First-principles data

crystal  system  functional  remark  orientationally averaged static dielectric constant  out-of-plane static dielectric constant  static dielectric tensor component εaa  static relative permittivity along the b axis  total (ionic + electronic) dielectric constant in the c direction
rutile-type TiO₂  (111) film at -2% biaxial strain, space group Cm, the ideal rutile cell's axes a ≤ b, single domain at 0 K and fixed strain  GGA-PBEsol  the same calculation in r2SCAN+rVV10 missed its lab check; functionals disagree on whether it's polar; the cell is polar, so this may be a frozen ferroelectric's response; its symmetry isn't settled; undoped rutile TiO2 comes out much too soft  333  650  289  289  423